Simulation summary

According to r2SCAN, Bi1 Cu1 In8 Ni2 [P422, No. 89] has an atomic volume of 21.6 A^3/atom.

At the PBEsol+D3 level, Cs3 F1 H2 [P-3m1, No. 164] shows an atomic volume of 28.2 A^3/atom.

According to HSE06, Ag1 Ni1 Sn2 U2 [P-6m2, No. 187] has a net magnetic moment μ of 0.90 μ_B/atom.

According to AM05, Pt1 Yb1 [Pm-3m, No. 221] (+2.4% (111) biaxial strain, out-of-plane dimension fixed) (remark: doubtful: the average over energy may be far from the value at the Fermi level itself, and can even change the other way) has a D(E) averaged from about 0.2 eV below to about 0.2 eV above E<sub>F</sub> of 10.54 states/eV per atom.